Crystal  System  Functional  Remark  ¹⁷O quadrupole coupling constant (C_Q) [MHz]  η (EFG)
amorphous InGaZnO4 (a-InGaZnO4)  O atom (bonded to 1 In, 1 Ga and 1 Zn; 3.58 Å from the defect) at interstitial H (charge +1; as a hydroxyl; nearest metals Zn at 2.5 Å, Zn at 2.5 Å, In at 2.6 Å, In at 2.8 Å and In at 3.1 Å)  r²SCAN  such values missed their lab check; a learned potential made the glass; includes a lasting rearrangement of the glass; the sign means little, as η is near 1  5.16  0.97